{"formula": "Nb2Cu5Al", "sg": "Pmmm, #47", "xc": "PET-OMat-S (machine-learned potential)", "enthalpy of formation [eV per atom]": 0.13}
{"formula": "CsTl2NbSe4", "sg": "I-42m, #121", "xc": "PET-OMAD-S (machine-learned potential)", "enthalpy of formation [eV per atom]": -0.72}
{"formula": "Ta2Ni2AlIn", "sg": "P-4m2, #115", "xc": "MS1", "enthalpy of formation [eV per atom]": -0.20}
{"formula": "Ba2Zn2GeSn", "sg": "P-6m2, #187", "xc": "LAK", "remark": "doubtful: it includes the strain energy of another functional's geometry", "enthalpy of formation [eV per atom]": -0.52}
{"formula": "MnAl2B2", "sg": "P4/mbm, #127", "xc": "SevenNet-0 (machine-learned potential)", "enthalpy of formation [eV per atom]": -0.31}
{"formula": "ordered VSe1.5Te0.5", "sg": "R3m, #160", "xc": "optB88-vdW", "remark": "doubtful: it includes the strain energy of another functional's geometry", "enthalpy of formation [eV per atom]": -0.61}
{"formula": "Ga2TeSe2", "sg": "P1, #1", "xc": "PET-OMat-S (machine-learned potential)", "enthalpy of formation [eV per atom]": -0.49}
{"formula": "C13H10N4O5", "sg": "C2, #5", "xc": "r2SCAN+rVV10", "remark": "doubtful: it includes the strain energy of another functional's geometry", "enthalpy of formation [eV per atom]": -0.18}
{"formula": "YScSb", "sg": "I4/mmm, #139", "xc": "HSE", "remark": "doubtful: it includes the strain energy of another functional's geometry", "enthalpy of formation [eV per atom]": -0.99}
{"formula": "BaV4O6", "sg": "P4/mmm, #123", "xc": "HSE", "remark": "doubtful: it includes the strain energy of another functional's geometry", "enthalpy of formation [eV per atom]": -2.49}
{"formula": "C4H9PO4S", "sg": "Pc, #7", "xc": "r2SCAN+D3(BJ)", "enthalpy of formation [eV per atom]": -0.51}
{"formula": "BaSnCuSe3", "sg": "P2_1/m, #11", "xc": "BEEF-vdW", "remark": "doubtful: it includes the strain energy of another functional's geometry", "enthalpy of formation [eV per atom]": -0.87}
{"formula": "LuMn2B6", "sg": "Immm, #71", "xc": "GGA-PBEsol", "enthalpy of formation [eV per atom]": -0.61}
{"formula": "HfTi2SSe5", "sg": "P3m1, #156", "xc": "r2SCAN+rVV10", "enthalpy of formation [eV per atom]": -1.42}
{"formula": "YSb", "sg": "P4/mmm", "xc": "r²SCAN", "enthalpy of formation [eV per atom]": -0.95, "experiment": "YSb (NaCl type, Fm-3m): formation enthalpy -1.08 eV/atom"}
{"formula": "Ca3SiO", "sg": "Imma, #74", "xc": "LDA", "remark": "doubtful: it includes the strain energy of another functional's geometry", "enthalpy of formation [eV per atom]": -1.70}
{"formula": "FeCuSn", "sg": "Cmcm, #63", "xc": "r²SCAN", "enthalpy of formation [eV per atom]": 0.21}
{"formula": "NbRe3S4Se4", "sg": "P-6m2", "xc": "PET-MAD-S 1.6 (machine-learned potential)", "remark": "doubtful: it includes the strain energy of another functional's geometry", "enthalpy of formation [eV per atom]": -0.44}
{"formula": "MgTaRuCu", "sg": "P4_222, #93", "xc": "PET-OMAD-S (machine-learned potential)", "enthalpy of formation [eV per atom]": -0.11}
{"formula": "Pt2Ag", "sg": "Cmcm, #63", "xc": "RPA@r2SCAN", "enthalpy of formation [eV per atom]": 0.05}
{"formula": "Ni6In2SnSb", "sg": "P-6m2, #187", "xc": "HSE", "remark": "doubtful: it includes the strain energy of another functional's geometry", "enthalpy of formation [eV per atom]": -0.18}
{"formula": "Fr2KI3", "sg": "P-3m1, #164", "case": "P-3m1 chemical order, 17% hetero-pairs", "xc": "PET-MAD-S 1.6+D3(BJ) (machine-learned potential)", "enthalpy of formation [eV per atom]": -1.88}
{"formula": "Cu4CdHgI8", "sg": "Amm2, #38", "xc": "r²SCAN", "enthalpy of formation [eV per atom]": -0.49}
{"formula": "Ge7S6Se", "sg": "R-3", "xc": "PET-MAD-S 1.6 (machine-learned potential)", "enthalpy of formation [eV per atom]": -0.17}